Calculated properties

formula  symmetry  method  ΔHf [eV/atom]
CoMn  P-6m2  MACE-MPA-0 (machine-learned potential)  0.01